## hexagonal ZnAg6Al (No. 187)
LDA (VWN) results
density of states within about 0.2 eV of the Fermi level: 0.320 states/eV per atom

## cubic V6SnSb (No. 200)
SOGGA11 results
density of states within about 0.2 eV of the Fermi level: 1.217 states/eV per atom

## tetragonal Sr2CaCu (No. 99)
HISS results
remark: doubtful
density of states within about 0.2 eV of the Fermi level: 0.869 states/eV per atom
mean Fermi velocity: 3.035 10⁵ m/s

## hexagonal TaMoRu3Pt3 (No. 187)
DFT-PBEsol results
density of states within about 0.2 eV of the Fermi level: 0.575 states/eV per atom
shear modulus (Hill average): 157.0 GPa
Young's modulus (Hill average): 403.6 GPa
elastic constant C11: 511.2 GPa
elastic constant C12: 220.7 GPa
elastic constant C13: 189.5 GPa

## La4N3 (Pm-3m), on the lattice of Y4N3
DFT-PBEsol results
density of states within about 0.2 eV of the Fermi level: 0.465 states/eV per atom

## tetragonal BaGa4 (No. 139)
MS-B86bl results
density of states within about 0.2 eV of the Fermi level: 0.281 states/eV per atom

## orthorhombic Co3Al2Ge (No. 65)
DFT-PBEsol results
density of states within about 0.2 eV of the Fermi level: 0.448 states/eV per atom
spin polarisation near the Fermi level: 47.34 %
shear modulus (Hill average): 96.73 GPa
Young's modulus (Hill average): 249.2 GPa
largest spin moment on one atom: 0.487 μB
Poisson's ratio (Hill average): 0.288

## rhombohedral FrPtF6 (No. 166), (0001) biaxial strain, ε = +2%
vdW-DF-cx results
density of states within about 0.2 eV of the Fermi level: 1.712 states/eV per atom

## rhombohedral Au2PtZn4 (No. 166)
DFT-PBEsol results
density of states within about 0.2 eV of the Fermi level: 0.219 states/eV per atom
shear modulus (Hill average): 34.34 GPa
Young's modulus (Hill average): 94.69 GPa
elastic constant C11: 188.1 GPa
elastic constant C12: 121.2 GPa
elastic constant C13: 87.98 GPa

## B8 beryllium telluride
LDA (VWN) results
density of states within about 0.2 eV of the Fermi level: 0.162 states/eV per atom
mean Fermi velocity: 5.329 10⁵ m/s

## triclinic LiS8 (No. 2)
HISS results
density of states within about 0.2 eV of the Fermi level: 0.224 states/eV per atom

## La2Cu2GeZn (P-6m2)
SG4 results
density of states within about 0.2 eV of the Fermi level: 0.974 states/eV per atom

## trigonal NiCuSb2 (No. 164), ε_biax = +2% in the (11-20) plane, all other strains zero
rev-vdW-DF2 results
density of states within about 0.2 eV of the Fermi level: 0.422 states/eV per atom
mean Fermi velocity: 6.760 10⁵ m/s
energy relative to the unstrained cell: 10.06 meV/atom
mean in-plane stress, positive in tension: 3.667 GPa

## orthorhombic Sr2Pd2Ag (No. 71), shear strain of +1.5% between the [010] and [100] directions
TPSS results
density of states within about 0.2 eV of the Fermi level: 0.337 states/eV per atom

## trigonal CsLiCdF6 (No. 149)
MS0 results
density of states within about 0.2 eV of the Fermi level: 1.029 states/eV per atom

## ScPt2In (P4/mmm)
DFT (LDA) results
density of states within about 0.2 eV of the Fermi level: 0.464 states/eV per atom
mean Fermi velocity: 5.327 10⁵ m/s

## orthorhombic CdPtSn2O6 (No. 65), at p = 3 GPa
DFT-r2SCAN results
density of states within about 0.2 eV of the Fermi level: 0.058 states/eV per atom

## Zr4CdSiC2 (P-6m2), on the lattice of Zr4InSiC2
SCAN+rVV10 results
density of states within about 0.2 eV of the Fermi level: 0.455 states/eV per atom

## tetragonal MoRu3Cu2 (No. 123), in the MoPt3Cu2 lattice
DFT-PBEsol results
density of states within about 0.2 eV of the Fermi level: 1.442 states/eV per atom
Drude plasma energy (mean over directions): 5.956 eV
Drude plasma energy (in the basal plane): 6.638 eV
Drude plasma energy (along c): 4.275 eV
resistivity times mean free path, ρλ (mean over directions): 5.560 10⁻¹⁶ Ω m²
resistivity times mean free path, ρλ (in the basal plane): 4.542 10⁻¹⁶ Ω m²

## hexagonal GeSe2 (germanium diselenide) (No. 186), (0001) biaxial strain, ε = -3%
DFT (LDA) results
density of states within about 0.2 eV of the Fermi level: 0.313 states/eV per atom
energy relative to the unstrained cell: 12.89 meV/atom
mean in-plane stress, positive in tension: -3.406 GPa

## orthorhombic W4Pd (No. 69)
vdW-DF3-opt2 results
density of states within about 0.2 eV of the Fermi level: 0.574 states/eV per atom

## TiZr5C3 (R3)
DFT-HSE06 results
density of states within about 0.2 eV of the Fermi level: 0.371 states/eV per atom

## BaMoRuAs2 (I-4m2)
DFT-HSE06 results
density of states within about 0.2 eV of the Fermi level: 0.589 states/eV per atom

## tetragonal Pd2AuCu3 (No. 123)
DFT-r2SCAN results
density of states within about 0.2 eV of the Fermi level: 0.241 states/eV per atom

## rhombohedral Mo2VC2 (No. 166), in the Ta2VC2 lattice
DFT-PBEsol results
density of states within about 0.2 eV of the Fermi level: 0.696 states/eV per atom
Drude plasma energy (mean over directions): 5.510 eV
Drude plasma energy (in the basal plane): 5.879 eV
Drude plasma energy (along c): 4.687 eV
resistivity times mean free path, ρλ (mean over directions): 7.685 10⁻¹⁶ Ω m²
resistivity times mean free path, ρλ (in the basal plane): 6.902 10⁻¹⁶ Ω m²

## Bi2Te3-type indium(III) telluride (No. 166), uniaxially strained by +1.2% along [0001]
LDA+SOC results
density of states within about 0.2 eV of the Fermi level: 0.357 states/eV per atom

## hexagonal MoTaC2 (No. 194), in the MoVC2 lattice
EV93 results
density of states within about 0.2 eV of the Fermi level: 0.451 states/eV per atom

## cubic NbRu3 (No. 221), in the NbNi3 lattice
DFT-HSE06 results
density of states within about 0.2 eV of the Fermi level: 0.715 states/eV per atom
mean Fermi velocity: 7.215 10⁵ m/s

## tetragonal LaHf2Ni (No. 123)
DFT-r2SCAN results
density of states within about 0.2 eV of the Fermi level: 1.131 states/eV per atom
Drude plasma energy (mean over directions): 3.952 eV
Drude plasma energy (in the basal plane): 4.048 eV
Drude plasma energy (along c): 3.753 eV
resistivity times mean free path, ρλ (mean over directions): 12.75 10⁻¹⁶ Ω m²
resistivity times mean free path, ρλ (in the basal plane): 12.88 10⁻¹⁶ Ω m²

## Zr2Au (I4/mcm)
DFT (LDA) results
density of states within about 0.2 eV of the Fermi level: 1.269 states/eV per atom

## cubic ordered Al0.75In0.25Se (No. 221), uniaxially strained by +0.8% along [110]
TM results
remark: doubtful
density of states within about 0.2 eV of the Fermi level: 0.472 states/eV per atom

## tetragonal ordered Au2Te0.5Se2.5 (No. 87)
TM results
density of states within about 0.2 eV of the Fermi level: 0.422 states/eV per atom